DFT results

Calculations on TaSmON2 in P2_12_12_1, No. 19 with DFT-PBE yield an atomic volume of 12.9 Å3/atom. With DFT-r2SCAN, we obtain for PtK2Br4 in P4/mmm, No. 123 a calculated Eg^dir of 1.77 eV. Calculations on WOI3 in P4_2/mnm, No. 136 with r2SCAN+rVV10 yield an atomic volume of 30.1 Å3/atom. Calculations on TaCBr in P3m1, No. 156 with DFT-HSE06 yield a calculated band gap of 2.28 eV. With DFT-r2SCAN, we obtain for PdGd2N2 in I4/mmm, No. 139 a total magnetic moment per atom of 2.80 μB per atom. With G0W0 from r2SCAN, we obtain for Th2N2Se in P-3m1 a smallest direct energy gap from single-shot GW with r²SCAN orbitals and eigenvalues of 2.56 eV and a r2SCAN-based G0W0 direct–fundamental gap difference of 0.02 eV. With r2SCAN+rVV10, we obtain for Zn2(OH)4·5H2O in C2 an atomic volume of 8.0 Å3/atom. With r2SCAN+rVV10, we obtain for BiLi5I2 in P6_3mc, No. 186 an atomic volume of 27.4 Å3/atom. With DFT-r2SCAN, we obtain for K2TeBr2F4 in I4/mmm, No. 139 an atomic volume of 25.0 Å3/atom. With scattering in proportion to the density of states in r2SCAN with spin-orbit coupling, we obtain for CaSrGe in Pnma, No. 62 (temperature: 900) a Seebeck coefficient α (no doping, 900 K, 1/τ ∝ DOS) of -474 uV/K. With DFT-HSE06, we obtain for Ca3MgSe4 in P4/mmm a calculated band gap of 2.95 eV. Calculations on RuTaSi in Pnma, No. 62 with DFT-PBE yield a D_calc of 11.57 g/cc, an energy of cohesion of 7.14 eV atom⁻¹ and a D(EF) of 0.71 per eV per atom. Calculations on Ni5LaP3 in Cmcm, No. 63 with r2SCAN+rVV10 yield a formation energy per atom of -0.88 eV atom⁻¹. With DFT-PBE, we obtain for LiNa5As2 in Pmmn, No. 59 an atomic volume of 23.8 Å3/atom. With r2SCAN+U, we obtain for Na2WTcO6 in P21/c a site magnetic moment (max.) of 1.13 μB, a μ_0M_s of 0.00 T, a magnitude of the spin polarization at the Fermi level of 0.0 % and a min(E_non-FM) − EFM of -254 meV per magnetic atom. With DFT-r2SCAN, we obtain for V4Ca5O9 in I4/mmm, No. 139 a formation energy per atom of -2.72 eV atom⁻¹. In experiments on PdCo (Fm-3m), the saturation moment per atom is 1.16 μB (extrapolated to 0 K and infinite field, magnetic induction). With DFT-r2SCAN, we obtain for L10 PdCo a total magnetic moment per atom of 1.19 μB per atom. Calculations on MoVCr2O8 in C2, No. 5 with r2SCAN+U yield a formation energy per atom of -2.24 eV atom⁻¹. With DFT-r2SCAN, we obtain for MnKBr4 in P-1, No. 2 a total magnetic moment per atom of 0.67 μB per atom. Calculations on TiGdSi in P4/nmm, No. 129 with r2SCAN+rVV10 yield a calculated band gap of 0.00 eV. Calculations on AgAl3Te5 in C2221 with DFT-HSE06 yield a calculated band gap of 1.51 eV. With r2SCAN+rVV10, we obtain for BiMn5Te8 in P3m1 an atomic volume of 27.1 Å3/atom. With DFT-PBE, we obtain for full-Heusler FeCo2Si (transition: Curie) an energy of the spin-disordered state relative to the magnetically ordered state of 119 meV per spin, a local magnetic moment ratio m_disordered/m_ordered of 74 % and a pressure change ΔP induced by magnetic disorder of -2.0 GPa. Calculations on SrBa2Si3O9 in P-1, No. 2 with DFT-r2SCAN yield a formation energy per atom of -3.24 eV atom⁻¹.